Computed values

a-HfO2 (6.7 OH/nm²), full inhibitor layer of butylsilane (bound by SiH3(nBu) + H* → SiC4H11* + H2), 1.19 nm² cell, 4.2 molecules per nm² by rev-vdW-DF2//r²SCAN+rVV10 (remark: r2SCAN+rVV10 missed its lab check on layers' densities and losses; one patch of a glass that a learned potential made; this layer may not form) → average energy change of the reaction per molecule -1.21 eV
W(110)-(2×1)-O (0.5 ML, threefold hollow sites), full inhibitor layer of aniline (bound by aniline → C6H6N* + ½ H2), 1.70 nm² cell, 3.5 molecules per nm² by r²SCAN+rVV10 (remark: this method missed its lab check on layers' densities and losses) → average energy change of the reaction per molecule -1.35 eV